Simulation summary

* amorphous Al2O3 with 7.2 F per nm², reaction Al* + F* + Si(CH3)3(OCH3)(g) → Al(OCH3)* + SiF(CH3)3(g) at a top Al atom (originally bonded to 2 O and 2 F), 1.11 nm² cell: ωB97M-V//r2SCAN+rVV10 (remark: not checked against measurements; one patch of a glass that a learned potential made; the surface is metastable, as it has a lower form) ligand uptake energy (negative = exothermic) -0.46 eV
* gas-phase electron-impact dissociative ionization SeOF₂ + e⁻ → F⁺ + SeOF + 2e⁻: PBE0-D3(BJ)//ωB97X-D3(BJ) (remark: not checked against measurements) thermodynamic threshold energy at 0 K 21.02 eV
* layered hexagonal AlN doped with 25 cat% Sc, held flat, stress-free, one quasi-random Al36Sc12N48 cell: r2SCAN meta-GGA (remark: not checked against measurements) total energy relative to the wurtzite structure 122.3 meV per formula unit
* CCHC adsorbed on C-precovered Rh(111) with 4.0 C atoms per nm², 1.01 nm² cell: RPBE//rev-vdW-DF2 (remark: the same calculation in rev-vdW-DF2 missed its lab check on clean surfaces; the layer rearranges into a higher form than its reference, and a lower one may exist) ΔE_form (ref. CH₄(g) and H₂(g)) 5.42 eV, ΔE_ads relative to the clean surface (positive = weaker adsorption) 0.52 eV
* electron-impact fragmentation of HfH₃(SH) gas into the cation HfH₂(SH)⁺ and the atomic anion H⁻: B2GP-PLYP-D3(BJ)//ωB97X-D3(BJ) (remark: not checked against measurements) thermodynamic threshold energy at 0 K 9.88 eV
* Ti at the Σ3 (111)[1-10] symmetric tilt grain boundary (coherent twin) in fcc Ir, substituting for Ir, 3.12 solute atoms per nm²: LAK + Landauer transport (remark: the same calculation in r2SCAN missed its lab check on pure metals' clean boundaries; may not be converged) impurity-induced excess boundary resistance (resistance × area) 0.261 fΩ m², RA 0.361 fΩ m², mean electron reflectance 40.1 %, Landauer conductance divided by cross-sectional area 1.111 ×10¹⁵ S/m²
* isolated system of two neutral cesium atoms, lowest electronic state found, relative to the separate atoms: scalar-relativistic CCSD(T) (remark: not checked against measurements) interaction energy at a separation of 0.9 Å 550.4 eV, interaction energy at a separation of 1 Å 370.6 eV, interaction energy at a separation of 1.1 Å 258.6 eV, interaction energy at a separation of 1.2 Å 185.8 eV, interaction energy at a separation of 1.3 Å 136.2 eV, interaction energy at a separation of 1.4 Å 101.1 eV
* reactant complex of the gas-phase ligand exchange MoH2Cp2 + Al(C2H5)3 → MoH(C2H5)Cp2 + AlH(C2H5)2, singlet: PBE0-D3(BJ)//ωB97X-D3(BJ) (remark: not checked against measurements) relative enthalpy at 298 K (vs. separated reactants) -82.1 kJ mol⁻¹
* bare Ru(0001), N atom (in C6H18N3Si; bonded to 2 C and Si, and to Ru of the surface; one of 2 alike) of reacted SiH(NMe2)3 (split into C6H18N3Si (on Ru) and H (on Ru)), coverage 0.99 per nm²: PBEsol ΔSCF on r2SCAN+rVV10 geometries (remark: not checked against measurements; other products may be lower) chemical shift ΔE_b of the N 1s core level, vacuum-referenced by adding the adsorbate-free surface's work function, relative to N bound to 2 C and Si in an isolated HSi(NMe2)3 molecule 0.43 eV
* monoclinic hafnia [P2₁/c], C-Ta pair (CO–TaHf), charge -1, at a 4-fold site of O, C1 symmetry, local vibrational mode: the only one, mainly a stretch of Ta-C: PBEsol at r2SCAN's lattice (remark: its lab check passed, but had no case like this) mode frequency (harmonic) 890 1/cm
* Bi segregated at the Σ7 (321)[1̄11] symmetric tilt grain boundary in fcc Al, one solute atom per 1.19 nm²: GGA-PBEsol (remark: the same calculation in r2SCAN missed its lab check) energy change on moving the solute from a substitutional site in bulk Al to the most stable segregation site -1.06 eV
* two-atom system of uncharged Zr and Nb in free space, lowest electronic state found, relative to the separate atoms: scalar-relativistic ωB97M-V (remark: not checked against measurements) interaction energy at a separation of 0.3 Å 9994.2 eV, interaction energy at a separation of 0.35 Å 6727.9 eV, interaction energy at a separation of 0.4 Å 4782.2 eV, interaction energy at a separation of 0.45 Å 3394.0 eV, interaction energy at a separation of 0.5 Å 2424.4 eV, interaction energy at a separation of 0.6 Å 1341.7 eV
* *CoH → *Co + *H on the mixed Co/Si-terminated CoSi(100) surface: rev-vdW-DF2 Co-H bond length in the transition state (breaking bond) 2.94 Å, imaginary frequency of the transition state (magnitude, rigid slab) 407 1/cm, q_ads(TS), net Bader charge -0.43 e, ZPE(TS) − ZPE(reactant state) -0.05 eV
* diamond-cubic germanium [Fd3̄m], substitutional Zn impurity (ZnGe), charge -2, no free-carrier scattering, 1e20 defects/cm³: r2SCAN + T-matrix and Boltzmann transport (remark: this method missed its lab check on dopants that give free carriers) average phonon-defect scattering rate at 0.5 THz 0.023 ns⁻¹, average phonon-defect scattering rate at 1 THz 0.41 ns⁻¹, average phonon-defect scattering rate at 1.5 THz 3.0 ns⁻¹, average phonon-defect scattering rate at 2 THz 34 ns⁻¹, average phonon-defect scattering rate at 3 THz 31 ns⁻¹, average phonon-defect scattering rate at 4 THz 6.0 ns⁻¹
* gas-phase reaction Ti(OMe)4 + NH3 → Ti(NH2)(OMe)3 + MeOH: ωB97M-V//PBE0-D3(BJ) (remark: not checked against measurements; the saddle lies below the separated products; the barrier from the reactants' complex may be much higher) H_TS − ΣH(separated reactants) at 298 K, one step 51.1 kJ mol⁻¹, activation Gibbs energy ΔG‡ at 298 K and 1 bar for a single step, with separated reactants as the zero of energy 101 kJ mol⁻¹, activation Gibbs energy ΔG‡ at 500 K and 1 bar for a single step, with separated reactants as the zero of energy 132 kJ mol⁻¹, activation Gibbs energy ΔG‡ at 700 K and 1 bar for a single step, with separated reactants as the zero of energy 162 kJ mol⁻¹
* MgO(100) at zero adsorbate coverage, reaction Mg(Me2amd)* + H(Me2amd)(g) → Mg(Me2amd)2* + H* (on O) (Me2amd = N,N'-dimethylacetamidinate) at a top Mg atom (originally bonded to 5 O), 1.41 nm² cell: r2SCAN+rVV10 (remark: not checked against measurements; a state may be metastable) ligand uptake energy (negative = exothermic) -0.28 eV